Simulation summary

We ran r2SCAN+rVV10 on the ligand transfer O* + Hhfac → O-H* + hfac*, which hands hfac to a top Al atom (originally bonded to 3 O) on clean (0001)-oriented α-Al2O3 slab (1.37 nm² cell) (remark: the saddle covers only a later part of the step; the saddle may be that of another motion) and found that its QTAIM charge of the reacting Al atom in the transition state is 2.59 e and its QTAIM charge of the reacting H atom in the transition state is 0.66 e.

When the reaction H* + H* → H2(g) (recombinative desorption) at two top atoms that surface each other across a trough (Al-H and N-H) on AlN (10-10) surface, otherwise clean (1.23 nm² cell) is calculated with r2SCAN+rVV10, the Bader net atomic charge on the reacting Al atom, transition state is 2.46 e and the Bader net atomic charge on the reacting N atom, transition state is -2.34 e.